Computed values

orthorhombic Cu3Au3Nb2Se8 [#16] by r2SCAN meta-GGA => shear modulus 21 GPa, modulus of elasticity 52 GPa
monoclinic Mg2Ti5N7 [#12] by r2SCAN meta-GGA => D_calc 4.80 g cm⁻³, formation energy with respect to competing phases 0 meV per atom, cohesion energy 6.05 eV per atom, DOS at the Fermi level 0.25 per eV per atom
KTlTe [Pnma] by r2SCAN+rVV10 => D_calc 5.70 g cm⁻³, formation energy with respect to competing phases -6 meV per atom, cohesion energy 2.71 eV per atom
hexagonal MgTcC2 [#194] by r2SCAN meta-GGA => volume per atom 10.3 Å3/atom
hexagonal tungsten bronze-type AlF3 by Boltzmann equation in r2SCAN => fractional contribution of intermode tunnelling to κph at T = 300 K from the phonon Boltzmann equation in r2SCAN 8.51 %, max-to-min anisotropy ratio of the phonon thermal conductivity at 300 K from r²SCAN BTE calculations 1.54, worst-direction phonon thermal conductivity kph at 300 K (Boltzmann transport, r2SCAN) 8.71 W m⁻¹ K⁻¹, mean relative spectral width of the phonon modes at 300 K from Boltzmann transport theory at the r²SCAN level 1.18 %, isotropic average of the lattice thermal conductivity at 300 K at the r2SCAN level 10.7 W m⁻¹ K⁻¹; vs measured: AlF3 (phase not stated): thermal conductivity 0.31 W/(m K) (cross-plane, 0.194-0.544 um film on sapphire)
rhombohedral LaAcSb2 [#166] by r2SCAN meta-GGA => shear modulus 32 GPa, modulus of elasticity 80 GPa
BeI2 [Ibam], (110) surface by r2SCAN+rVV10 => surface energy σ 0.11 J m⁻²
tetragonal CsTaO3 [#99] by r2SCAN, of the electrons alone, at long wavelengths => birefringence δ 0.166, n 1.898
rhombohedral SrLa2O4 [#166] by HSE06 hybrid DFT => computed direct band gap 3.71 eV, computed E_gap with SO coupling 3.53 eV, D_calc 5.13 g cm⁻³, formation energy with respect to competing phases 143 meV per atom
triclinic Cu4B4TeSe7 [#1] by r2SCAN meta-GGA => computed direct band gap 1.95 eV, computed E_gap with SO coupling 1.66 eV
tetragonal ZnAs2 [#92] by r2SCAN meta-GGA => magnetic moment 0.00 μ_B/atom
hexagonal La3InSiTe7 [#173] by r2SCAN meta-GGA => D_calc 6.11 g cm⁻³, formation energy with respect to competing phases 107 meV per atom, cohesion energy 4.09 eV per atom
rhombohedral UVB2O6 [#148], temperature: 300, grain: 50, mass of: U, mass: 175.0 by Boltzmann equation in PET-OMat, on a structure that the potential relaxed and DFT didn't, with U's mass set to 175 => average lattice thermal conductivity at 300 K from the Boltzmann transport equation (machine-learned potential, mass of one element changed) 8.94 W m⁻¹ K⁻¹, largest principal value of the MLIP-BTE lattice thermal conductivity tensor at 300 K after mass substitution on one element 9.01 W m⁻¹ K⁻¹, smallest eigenvalue of κ_lat (MLIP, phonon BTE, T = 300 K, one element's mass altered) 8.81 W m⁻¹ K⁻¹, κ_lat anisotropy (max/min) at 300 K from the phonon BTE using an ML potential, with mass substitution on one element 1.02, isotopically pure κ_lat at 300 K (orientational average, phonon BTE, machine-learned force field, mass substitution on one element) 8.99 W m⁻¹ K⁻¹, MLIP-BTE average phonon linewidth normalized by frequency at 300 K with mass substitution on one element 1.80 %
half-Heusler TiRhBi by r2SCAN meta-GGA => computed band gap 0.91 eV
LaIr4Sn2GeSb9 [P1], temperature: 300, bands: hse06, carriers: electrons, doping: 19 by strained cells' levels (r2SCAN, without spin-orbit coupling) => CBM deformation potential E_def 2.0 eV
orthorhombic KNiF5 [#19] by HSE06 hybrid DFT => computed band gap 3.40 eV
rhombohedral Th4CSe3 [#166] by r2SCAN meta-GGA => heat of formation -1.47 eV per atom
rhombohedral SrAcGaTiO6 [#146], NM calculation by PBE0 => volume per atom 12.0 Å3/atom
hexagonal LaB3O6 [#173] by r2SCAN meta-GGA => D_calc 4.90 g cm⁻³, formation energy with respect to competing phases 130 meV per atom, cohesion energy 6.81 eV per atom; vs measured: LaB3O6 (C2/c): density 4.219 g/cm³ (single crystal, calculated from X-ray cell)
CuTiO3 [P-1] by r2SCAN meta-GGA => heat of formation -2.25 eV per atom
Li4Ti3S8 [R-3m] by r2SCAN meta-GGA (remark: without LO-TO splitting) => highest Γ-point phonon frequency 387 cm-1
rhombohedral Sr4Ga8Ge15 [#146], (11-20) surface by r2SCAN+rVV10 (remark: perhaps lowered by a distortion) => surface energy σ 1.01 J m⁻²
SrMgZn2O4 [Pmn21] by HSE06 hybrid DFT => computed direct band gap 3.52 eV, computed E_gap with SO coupling 3.52 eV
orthorhombic Fr4Pd [#63] by r2SCAN+rVV10, from the Fermi surface => average plasma frequency 2.17 eV
cubic CdZnI4 [#218], (111) surface by r2SCAN meta-GGA (remark: perhaps lowered by a distortion) => surface energy σ 0.09 J m⁻²
PtSnO4 [Pmn21] by HSE06 hybrid DFT => computed direct band gap 2.67 eV
tetragonal SrTiPd2Sb2 [#122], (001) surface by r2SCAN meta-GGA => surface energy σ 0.69 J m⁻²
NbMo4Ge10 [I4/mmm] by r2SCAN meta-GGA => computed band gap 0.00 eV
chalcopyrite MgSnAs2, (211) surface by r2SCAN+rVV10 => surface energy σ 0.84 J m⁻²
orthorhombic BaBeSiSe4 [#40] by r2SCAN meta-GGA => heat of formation -1.22 eV per atom
Rb4Re2O9 [P21] by r2SCAN0 => magnetic moment 0.00 μ_B/atom
tetragonal Li3InP2 [#137] by ensemble Monte Carlo (on r2SCAN's valleys corrected by HSE06) => electron drift velocity at 100 kV/cm 1.39 10⁷ cm/s